Simulation summary

[r2SCAN+rVV10] Sc5GeTe4 (I4/m): E_form = -1.29 eV/atom
[DFT (r2SCAN)] Al10LaRu2 (Cmcm): E_form = -0.56 eV/atom